Simulation summary

When hafnium-site nickel (Ni(Hf)) in monoclinic hafnium oxide (net spin 2 μB at charge 0 and 1 μB at charge -1) is calculated with HSE06 (remark: the spin is unsure; the host also self-traps holes; such energies were too low in their lab check), the E_abs for hole photoemission to the valence band from q = 0 (vertical) is 2.32 eV.